DFT results

Formula, Space group, System, Method, Remark, Result, experiment
Ba2CdOsO6, Fm-3m, -, GGA-PBEsol, -, V/N 14.2 Å3/atom, -
Nb2W3, R-3m, -, r2SCAN+rVV10, -, average DOS within approximately ±0.2 eV of the Fermi level 0.483 states/eV per atom, -
Li3AcAs2, P-3m1, -, MGGAC, -, electron band mass 0.37 m₀, -
La2Ir3Pd4, Fmmm, -, GGA-PBEsol, -, V/N 18.1 Å3/atom, -
InAl2Ga2N3As2, Cm, -, SevenNet-l3i5 (machine-learned potential), -, formation enthalpy -0.34 eV/atom, -
SiH3F2NOS, P-1, at 0.5 GPa, rVV10, -, calculated E_gap 4.98 eV, -
Zr4HfWN6, C2/m, -, r²SCAN, -, bulk modulus K 172 GPa, -
WC, P63/mmc, -, LDA, -, formation enthalpy -0.08 eV/atom, WC (P-6m2): formation enthalpy = -38.07 kJ/mol (298 K)
BeZnPb2As4, I-42m, on the lattice of BeZnSn2As4, PBEsol+D3, -, average DOS within approximately ±0.2 eV of the Fermi level 0.071 states/eV per atom, -
AlSBr, P21/m, -, HSE06+D3(BJ), -, calculated E_gap 4.01 eV, -
FeCo, R-3m, on the lattice of FePt, LDA (VWN), -, net spin moment 2.20 μB/atom, "unstrained FeCo (CsCl type (B2), Pm-3m): saturation moment per atom = 2.35 μB (atomically ordered)"
IrTe6Br3, R-3c, +1.5% uniaxial strain along [0001], rev-vdW-DF2, -, V/N 31.3 Å3/atom, -
SrCu3O4, Pm-3n, -, SevenNet-l3i5 (machine-learned potential), without LO-TO splitting, maximum zone-center phonon frequency (no LO-TO splitting) 522 1/cm, -
SbSe2, C2/m, +3% biaxial strain in the (001) plane, r2SCAN+D3(BJ), -, V/N 29.5 Å3/atom, -
MgHfPtZn, P42/mmc, -, GGA-PBEsol, -, formation enthalpy -0.59 eV/atom, -
CdZn2STe2, C222, -1% biaxial strain in the (001) plane, HSE12, -, calculated E_gap 0.93 eV, -
Ta3Pd, Cmmm, at 8 GPa, r²SCAN, -, longest Ta–neighbour distance in the first coordination sphere 3.422 Å; relative volume change -3.533 %, -
ScTaNi4Ga2, P-6m2, -, MACE-MPA-0 (machine-learned potential), -, Hill shear modulus 68.23 GPa; E_Hill 178.1 GPa; elastic stiffness constant C11 262.1 GPa; elastic stiffness constant C12 122.9 GPa; elastic stiffness constant C13 89.45 GPa; elastic stiffness constant C33 246.1 GPa, -
WCu4, R-3m, -, GGA-PBEsol, -, bulk modulus K 187 GPa, -
NaScS2, R-3m, "+3% uniaxial strain along [11-20], other dimensions held", GW (G₀W₀@HSE06), -, calculated E_gap 3.68 eV, -
C2N2S, Pbca, +2% biaxial strain in the (100) plane, LDA, -, calculated E_gap 3.56 eV, -
Fe4C3O, R-3m, -, GGA-PBEsol, -, formation enthalpy 0.07 eV/atom, -
ordered GaP0.8Sb0.2, R3m, -, r²SCAN, -, volumetric mass density 4.523 g/cm3; mean distance to the closest neighbouring atom 2.380 Å; a-axis lattice constant 3.947 Å; cell length c 48.51 Å; mean bond length between the Ga site and its 4 nearest neighbours 2.422 Å, -
MgAu2SiS4, I-42m, -, GGA-PBEsol, -, lowest optical-branch frequency at the BZ center (negative for an imaginary mode) -43.99 1/cm, -